{"formula": "monoclinic Zr5KS8", "sg": "C2/m", "xc": "r²SCAN, from the optical spectrum", "Drude plasma frequency [eV]": 1.44}